Computed values

Compound, Case, Theory, Remark, Result
am-InGaZnO4, "Ga atom (with a share of the trapped electrons; neighbours O at 1.93, 1.94, 2.07 and 2.31 Å; nearest metal Ga at 2.49 Å; 4.91 Å from the defect) at an O vacancy holding one H (charge -1; as H on metal; the missing O was bonded to 2 Ga and 1 Zn; nearest metals Ga at 1.9 Å, Zn at 2.1 Å, Ga at 2.7 Å, Ga at 3.1 Å and Zn at 3.4 Å)", HSE06 on r²SCAN geometries, "such values missed their lab check; a learned potential made the glass; it may ionize in a larger cell; metals trap two of the electrons, and in HSE06 such forms are almost never as stable as charge +1; the sign means little, as η is near 1", quadrupole coupling C_Q of ⁷¹Ga -18.4 MHz; field-gradient asymmetry η 0.95
amorphous InGaZnO_x (In/Ga/Zn molar ratio 2/2/1), "Ga atom (bonded to 4 O at 1.84 to 1.87 Å) (the lower in coupling of 2 such), no defects, quench #5", r²SCAN with semicore states, such values missed their lab check; a learned potential made the glass, quadrupole coupling C_Q of ⁷¹Ga -11.0 MHz